Computed values

Crystal	Symmetry	Theory	Result
hexagonal CdCsSb	No. 187	r²SCAN+rVV10	density 5.12 g/cm³; energy above competing phases 20 meV/atom; cohesive energy 2.15 eV/atom
monoclinic MnCdOF2	No. 9	r²SCAN+U	density 5.49 g/cm³